Simulation summary

* TiTaSb (space group I4/mmm): HSE03 average volume per atom 19.3 Å³ per atom
* L21 Co2MnGa: r²SCAN average volume per atom 11.4 Å³ per atom